{"formula": "(11-20)-oriented AsBiNi₂ surface", "sg": "P-6m2", "case": "film 5.7 angstroms in thickness", "xc": "PBEsol", "density of states N(E) averaged over approximately EF ± 0.2 eV [states/eV per atom]": 0.768}
{"formula": "As₆Ga₅In", "sg": "Cm", "case": "substitutional iron impurity at the gallium site (site 4 of 5), 20% Fe doping", "xc": "PBE", "length of lattice vector a [Å]": 21.01, "lattice constant b [Å]": 4.090, "cell length c [Å]": 6.764, "mean distance between the dopant and its 4 nearest neighbours [Å]": 2.396, "change in cell volume per atom [%]": -1.902}
{"formula": "(1 1 0)-oriented B2 AlIr surface", "sg": "Pm-3m", "case": "film 4.2 angstroms in thickness", "xc": "PBEsol", "theoretical band gap [eV]": 0.00}
{"formula": "NbS₄Se₂Sn₂", "sg": "P3m1", "case": "substitutional bismuth impurity at the selenium site (next to 3 Sn), 1-in-8 replacement", "xc": "PBE+D3(BJ)", "length of lattice vector a [Å]": 3.594, "cell length c [Å]": 17.83, "mean distance between the dopant and its 3 nearest neighbours [Å]": 3.046, "change in cell volume per atom [%]": 0.707}
{"formula": "AlAsGaN", "sg": "P3m1", "case": "substitutional germanium impurity at the arsenic site, 1-in-9 replacement", "xc": "vdW-DF-cx", "density of states N(E) averaged over approximately EF ± 0.4 eV [states/eV per atom]": 0.159}
{"formula": "ordered PbS₀.₅Se₀.₅", "sg": "P4/nmm", "case": "substitutional phosphorus impurity at the sulfur site, 12.5% P doping", "xc": "r2SCAN", "length of lattice vector a [Å]": 4.280, "cell length c [Å]": 12.17, "mean distance between the dopant and its 6 nearest neighbours [Å]": 2.934, "change in cell volume per atom [%]": -0.880}
{"formula": "Cd3SSe2", "sg": "P-3m1", "case": "Sb substituting for S, 1 in 4", "xc": "optB88-vdW", "density of states N(E) averaged over approximately EF ± 0.4 eV [states/eV per atom]": 0.258}
{"formula": "BaPtSi₃", "sg": "I4mm", "case": "neutral silicon vacancy defect (5-fold site), supercell of 25 atoms", "xc": "PBEsol", "density of states N(E) averaged over approximately EF ± 0.4 eV [states/eV per atom]": 0.332}